First-principles data

crystal & case & method & result \\
\hline
isolated neutral Kr–Cd atom pair & lowest electronic state found, positive if the Cd end is positive & scalar-relativistic r2SCAN & dipole at 2.2 Å internuclear separation -3.63 D; dipole at 2.4 Å internuclear separation -2.95 D; dipole at 2.6 Å internuclear separation -2.30 D; dipole at 2.8 Å internuclear separation -1.72 D; dipole at 3 Å internuclear separation -1.25 D; dipole at 3.25 Å internuclear separation -0.81 D \\
gaseous [Al(NMe2)3]2 & name: tris(dimethylamido)aluminium dimer & ωB97M-V without VV10//ωB97X-D3(BJ) & electric dipole moment 0.88 D \\
isolated neutral I–Os atom pair & lowest electronic state found, positive if the Os end is positive & scalar-relativistic r2SCAN & dipole at 0.4 Å internuclear separation 0.28 D; dipole at 0.45 Å internuclear separation 2.32 D; dipole at 0.5 Å internuclear separation 0.63 D; dipole at 0.6 Å internuclear separation -1.60 D; dipole at 0.7 Å internuclear separation -4.65 D; dipole at 0.8 Å internuclear separation -4.58 D \\
gaseous Y(iPr-guan)3 & from the crystal with space group P-1, 2 formula units per primitive cell & rev-vdW-DF2 & electric dipole moment 0.03 D; lowest vibrational frequency in the harmonic approximation 31 1/cm; average Y–N bond length 2.380 Å \\
isolated neutral Ge–Ba atom pair & lowest electronic state found, positive if the Ba end is positive & scalar-relativistic r2SCAN & dipole at 0.3 Å internuclear separation 1.79 D; dipole at 0.35 Å internuclear separation 1.29 D; dipole at 0.4 Å internuclear separation 0.17 D; dipole at 0.45 Å internuclear separation -1.30 D; dipole at 0.5 Å internuclear separation -2.17 D; dipole at 0.6 Å internuclear separation 2.27 D \\
gaseous RhO(acac)(CO) & acac: acetylacetonate & ωB97X-D3(BJ) & electric dipole moment 4.07 D \\
gaseous ZrCl3(iPr-amd) & iPr-amd: N,N'-diisopropylacetamidinato & PBE0-D3(BJ) & electric dipole moment 6.89 D; HOMO energy, E_HOMO -6.87 eV; calculated HOMO–LUMO gap 5.01 eV; zero-point vibrational energy 652.6 kJ/mol; standard absolute molar entropy, 298 K 607 J/(mol K); wavenumber of the strongest IR-active mode in the harmonic approximation 1564 1/cm \\
gaseous Te(SMe)2 & name: bis(methanethiolato)tellurium & ωB97M-V without VV10//ωB97X-D3(BJ) & electric dipole moment 0.50 D \\
gaseous Cu2(C7H12N3)2 (C7H12N3 has SMILES C1CN=C2[N-]CCCN2C1) & from the crystal with space group P21/c, 2 formula units per primitive cell & rev-vdW-DF2 & electric dipole moment 0.00 D; lowest vibrational frequency in the harmonic approximation 11 1/cm; average Cu–N bond length 1.861 Å; mean bridged Cu-Cu distance 2.425 Å \\
isolated neutral K–Mn atom pair & lowest electronic state found, positive if the Mn end is positive & scalar-relativistic r2SCAN & dipole at 0.5 Å internuclear separation -2.59 D; dipole at 0.6 Å internuclear separation 2.45 D; dipole at 0.7 Å internuclear separation 3.15 D; dipole at 0.8 Å internuclear separation 2.28 D; dipole at 0.9 Å internuclear separation 1.44 D; dipole at 1 Å internuclear separation 1.33 D \\
gaseous Si(NMe2)3 & - & PBE0-D3(BJ) & electric dipole moment 0.96 D; HOMO energy, E_HOMO -4.45 eV; calculated HOMO–LUMO gap 3.30 eV; zero-point vibrational energy 650.1 kJ/mol; standard absolute molar entropy, 298 K 510 J/(mol K); wavenumber of the strongest IR-active mode in the harmonic approximation 2982 1/cm \\
gaseous InMe2(SiH3) & name: dimethyl(silyl)indium & ωB97M-V without VV10//ωB97X-D3(BJ) & electric dipole moment 0.94 D \\
gaseous Cu(C5H2F7N2)2 (C5H2F7N2 has SMILES N=C(C(F)=C([NH-])C(F)(F)F)C(F)(F)F) & from the crystal with space group P21/c, 2 formula units per primitive cell & rev-vdW-DF2 & electric dipole moment 0.00 D; lowest vibrational frequency in the harmonic approximation 16 1/cm; average Cu–N bond length 1.942 Å \\
isolated neutral P–Mn atom pair & lowest electronic state found, positive if the Mn end is positive & scalar-relativistic r2SCAN & dipole at 0.2 Å internuclear separation -3.91 D; dipole at 0.25 Å internuclear separation -0.80 D; dipole at 0.3 Å internuclear separation -1.28 D; dipole at 0.35 Å internuclear separation -1.06 D; dipole at 0.4 Å internuclear separation -1.07 D; dipole at 0.45 Å internuclear separation 0.69 D \\
gaseous SnH2(OH2) & name: aquadihydridotin & ωB97M-V without VV10//ωB97X-D3(BJ) & electric dipole moment 2.59 D \\
gaseous LaCp3(PH3) & - & PBE0-D3(BJ) & electric dipole moment 2.59 D; HOMO energy, E_HOMO -5.78 eV; calculated HOMO–LUMO gap 5.13 eV; zero-point vibrational energy 726.8 kJ/mol; standard absolute molar entropy, 298 K 572 J/(mol K); wavenumber of the strongest IR-active mode in the harmonic approximation 779 1/cm \\